Calculated properties

| formula | case | theory | remark | E_B(W 4f7/2) (E_F = 0, calibrated to one experimental line) [eV] | E_B(W 4f7/2) − E_B(substrate W 4f7/2) [eV] |
|---|---|---|---|---|---|
| adsorbate-free W (110) facet | surface W atom (bonded to H and 10 W, and to C of the adsorbate; level with the adsorbate-free surface's top heavy atom) beside the adsorbed product of the step Cu(acac)2 → Cu(acac)* + acac*, adsorbed at an areal density of 0.88/nm² | PBEsol ΔSCF on r2SCAN+rVV10 geometries | its lab check passed, but had no case like this; the product may have lower forms | 31.18 | -0.21 |